Simulation summary

## amorphous phase of Si₄O₅N₂, one H2O molecule, at one cell's lowest site, centred 2.82 Å from the nearest atom of the undisturbed glass, closest contact H to O 2.04 Å
PBE0-D3(BJ) on r2SCAN+rVV10 geometries results
remark: not checked against measurements; a learned potential made the glass; for the intact gas, which may also react with the glass
gas insertion energy E_ins (w.r.t. the free gas, negative for binding): -0.52 eV

## the fourth intermediate in the aqueous cleavage of the Si-O bond of SiF3-OGe(OH)3 (a cluster model of SiGe's oxide) by water (helped by H3PO4), 3 further explicit waters, etchant at 1 mol/L, associative path; at this point: adduct
B3LYP-D4/C-PCM results
Si–O distance to the leaving group: 1.662 Å

## wurtzite AlN with Mg on 6.25% of the cation sites and compensating vacancies on 2.08% of the N sites, stress-free, one quasi-random Al45Mg3N47 cell
r2SCAN+rVV10 results
longitudinal acoustic velocity along c (open circuit): 10.77 km s⁻¹

## Ru(0001), with a full layer of H in fcc hollows, Br atom (bonded to 3 Ru of the surface) of adsorbed atomic Br, coverage 0.99 per nm²
r2SCAN+rVV10 results
remark: a bond of the surface opens
Br–Ru bond length to the surface: 2.62 Å
height z (z = 0 at the top heavy atom of the adsorbate-free surface): 2.1 Å

## gaseous MoOBr3, name: tribromooxomolybdenum
ωB97M-V without VV10//ωB97X-D3(BJ) results
dipole moment: 0.81 D

## fourth transition state in the aqueous cleavage of the Si-O bond of SiF3-OB(OH)3⁻ (a cluster model of borosilicate glass) by F⁻, 3 further explicit waters, etchant at 1 mol/L, associative path; at this point: Si-O breaks
B3LYP-D4/C-PCM results
remark: continuum solvation is poor at so high a charge
Si–O distance to the leaving group: 2.796 Å
absolute value of the imaginary frequency: 65 cm-1

## Al3Sc in Pm-3m, free-standing 4.95 nm thick (111) film, 21 atomic layers, 300 K, current along [10-1], by projection on atomic spheres
DFT-r2SCAN results
relative contribution of atomic layer 7 from the top (aluminum and scandium) to the ballistic conductance: 4.9 %
relative contribution of atomic layer 8 from the top (aluminum and scandium) to the ballistic conductance: 5.1 %
relative contribution of atomic layer 9 from the top (aluminum and scandium) to the ballistic conductance: 5.1 %
relative contribution of atomic layer 10 from the top (aluminum and scandium) to the ballistic conductance: 5.1 %
relative contribution of atomic layer 11 from the top (aluminum and scandium) to the ballistic conductance: 5.1 %

## amorphous HfO₂ with 6.7 OH/nm², reaction C3H9OSi* + H* → C3H10OSi at a full inhibitor layer of (dimethylamino)trimethylsilane (bound by SiMe3(NMe2) + H* → SiC3H9* + C2H7N; 2.5 per nm²), 1.19 nm² cell
transition-state theory on optB88-vdW//r2SCAN+rVV10 results
remark: r2SCAN+rVV10 missed its lab check on layers' densities and losses; one patch of a glass that a learned potential made
activation energy of the forward reaction from the local Arrhenius slope at 250 °C: 0.65 eV
common logarithm of the forward-reaction rate coefficient in s⁻¹ at 250 °C: 6.2
Arrhenius-form activation energy for release of the gaseous product from the surface at 250 °C: 1.45 eV
log10 k in s⁻¹ for the product desorption step at 250 °C: 4.5

## amorphous Si3N4 with 4.3 NH2 and 4.3 NH per nm², reaction NH2* + APTES → C9H22NO3Si* + NH3 (APTES = (3-aminopropyl)triethoxysilane), 1.16 nm² cell
r2SCAN+rVV10 results
remark: its edge-sharing tetrahedra may be unusually reactive; one patch of a glass that a learned potential made; the slab has a lower form
length of the Si-N bond created by the reaction, measured in the product: 1.70 Å

## CdSnO₃ in the ilmenite (FeTiO3-type) structure, stress-free
DFT-PBEsol results
remark: not checked against measurements; the ilmenite-type cell's phonons weren't tested
E − E_perovskite: -81.8 meV per formula unit

## InGaZnO₄ (amorphous), In atom (neighbours O at 2.11, 2.17, 2.20, 2.32 and 2.40 Å; H at 1.82 Å; nearest metal Ga at 3.04 Å; 1.82 Å from the defect) at an O vacancy holding one H (charge -1; as H on metal; the missing O was bonded to 2 In and 1 Ga; nearest metals In at 1.9 Å, In at 2.5 Å, Ga at 3.1 Å, Ga at 3.7 Å and Ga at 3.8 Å)
HSE06 ΔSCF on r2SCAN geometries results
remark: not checked against measurements; a learned potential made the glass; it may ionize in a larger cell; metals trap two of the electrons, and in HSE06 such forms are almost never as stable as charge +1; without the cell's charged background, about 0.2 eV higher per unit of positive charge
In 3d XPS binding energy shift vs. the mean over In atoms in the defect-free film: -0.54 eV

## Mo (110), bare, MoO2Br2 adsorbed, 1.12 nm² cell
r2SCAN+rVV10 results
remark: the adsorbed molecule has a nearly broken bond
E_ads of the molecule (negative = bound): -5.66 eV

## copper in Fm3̄m, in tension along [111], other stresses relaxed
DFT-r2SCAN results
remark: past the first instability in r2SCAN
transverse strain ε_⊥ orthogonal to [11̄0] and the load under an applied tensile strain of 12.5%: -2.1 %
transverse strain ε_⊥ orthogonal to [11̄0] and the load under an applied tensile strain of 15%: -2.4 %
transverse strain ε_⊥ orthogonal to [11̄0] and the load under an applied tensile strain of 17.5%: -2.6 %
transverse strain ε_⊥ orthogonal to [11̄0] and the load under an applied tensile strain of 18.1%: -2.7 %
transverse strain ε_⊥ orthogonal to [11̄0] and the load under an applied tensile strain of 18.8%: -2.7 %
transverse strain ε_⊥ orthogonal to [11̄0] and the load under an applied tensile strain of 20%: -2.8 %

## aqueous cleavage of the Si-N bond of Si(NH2)3-NH2 (a cluster model of silicon nitride) by water (helped by NH4⁺), 3 further explicit waters, etchant at 1 mol/L, associative path
LC-ωPBE-D3(BJ)/SMD//B3LYP-D4 results
remark: this method missed its lab check
Gibbs energy change ΔG for forming the prereaction complex from the separated reactants at 25 °C: 2.1 kJ/mol
ΔG_TS1 referenced to the separate reactants (Si–O bond making and H transfer, T = 25 °C): 40.7 kJ/mol
relative Gibbs energy of the intermediate adduct (25 °C, separated reactants taken as zero): -10.1 kJ/mol
Gibbs free energy change ΔG on going from the separated reactants to the second TS (Si–N scission) at 25 °C: -0.2 kJ/mol
relative Gibbs energy of the post-reaction complex (25 °C, separated reactants as zero): -97.9 kJ/mol

## clean TiN(100) surface, MoCl5 adsorbed on a full inhibitor layer of 1,3-dimethylimidazol-2-ylidene (bound by IMe → C5H7N2* + ½ H2; 3.4 per nm²), less one molecule per cell,, 1.78 nm² cell
optB88-vdW//r2SCAN+rVV10 results
remark: not checked against measurements; its electronic state is in doubt
E_ads of the molecule (negative = bound): -5.33 eV

## the aqueous cleavage of the Si-O bond of Si(OSiH3)(OH)2-OSiH3 (a cluster model of SiO2) by F⁻ with NH4⁺, 3 further explicit waters, etchant at 1 mol/L, its parts already together, an alternative to the lowest path found, associative path
ωB97M-V/C-PCM//B3LYP-D4 results
remark: this method missed its lab check
Gibbs free energy of activation ΔG‡ at 25 °C for the greatest climb from the reactants or any previously reached minimum: 65.2 kJ/mol